Computed values

[r2SCAN+rVV10] gaseous triisopropoxoaluminium (Al(OiPr)3), Al atom (bonded to 3 O), isolated, in vacuum: d_min(Al–O) = 1.68 Å, longest Al–O bond length = 1.69 Å
[r2SCAN meta-GGA] Y:ZrO2 in the antipolar Pbca phase, 12.5 cation% Y, with compensating V_O on 3.12% of O sites, relaxed lattice parameters and positions (zero stress), one Zr28Y4O62 SQS, no configurational averaging (remark: not checked against measurements; a more distorted form of the stress-free polar phase is lower): energy above the polar orthorhombic phase (Pca2_1) = -15.1 meV per formula unit
[r2SCAN ΔSCF] a-InGaZnO (In:Ga:Zn = 5:1:6), O atom (of a hydroxyl; neighbours Zn at 2.08 Å (which has 4 O), Zn at 2.13 Å (5 O), Zn at 2.16 Å (5 O); H at 0.978 Å; 0.98 Å from the defect) at interstitial H (charge -1; as a hydroxyl; nearest metals Zn at 2.3 Å, Zn at 2.4 Å, Zn at 2.8 Å, Zn at 2.8 Å and In at 2.8 Å) (remark: a learned potential made the glass; it may ionize in a larger cell; metals trap two of the electrons, and in HSE06 such forms are almost never as stable as charge +1; includes a lasting rearrangement of the glass; without the cell's charged background, about 0.2 eV higher per unit of positive charge): ΔBE(O 1s) relative to the O mean in the defect-free film = 0.79 eV
[DD-PBE0 on r2SCAN+rVV10 geometries] a (001) superlattice of rock-salt MgO and CaO, 3 and 1 cation planes in turn, stress-free, space group P4/mmm (remark: not checked against measurements): computed electronic band gap = 6.71 eV
[r2SCAN meta-GGA] SiC [P63mc], 4H polytype, in shear on (11-22) along [11-2-3], other stresses relaxed: effective elastic constant of the slowest sound wave at shear strain γ = 29.8% = 25.7 GPa
[transition-state theory on HSE06-D3(BJ)//r2SCAN+rVV10 with a CCSD(T) cluster correction] Si(100)(2×1) with two Cl atoms per dimer (one on each Si), etch step (*O)(*Si)(*SiCl)SiCl + HCl(g) → (*Si)(*SiCl)SiCl2···*OH (HCl adding across the Si-O back bond; O inserted in one of its back bonds), A_cell = 1.18 nm² (remark: r2SCAN+rVV10 missed its lab check on barriers): common logarithm of the rate in s⁻¹ per empty site for crossing the barrier from the gas at 1 Torr and 25 °C = -21.4, common logarithm of the rate in s⁻¹ per empty site for crossing the barrier from the gas at 1 Torr and 250 °C = -11.2, common logarithm of the rate in s⁻¹ per empty site for crossing the barrier from the gas at 1 Torr and 600 °C = -5.6, log₁₀ of the surface reaction rate constant k (s⁻¹) from the adsorbed state at 25 °C = -14.9
[r2SCAN + SOC + Boltzmann transport] hexagonal Ni3Sn (remark: the same calculation in r2SCAN missed its lab check): electron-phonon resistivity at 673 K along [100] = 41.2 micro-ohm cm, c-axis phonon-limited resistivity at 673 K = 16.6 micro-ohm cm, direction-averaged phonon-limited resistivity at 673 K = 27.6 micro-ohm cm
[harmonic transition-state theory on optB88-vdW//rev-vdW-DF2] the reaction AlF* → Al* + F* on Ru(0001) (remark: the same calculation in rev-vdW-DF2 missed its lab check on barriers): log10 k_fwd (s⁻¹) at 200 °C = -6.8, log10 k_fwd (s⁻¹) at 300 °C = -3.5, log10 k_fwd (s⁻¹) at 400 °C = -1.1, log10 kb (s⁻¹ per site, unit coverages) at 300 °C = 11.3, log₁₀ of the surface reaction probability per collision from the gas phase at 300 °C = 0.0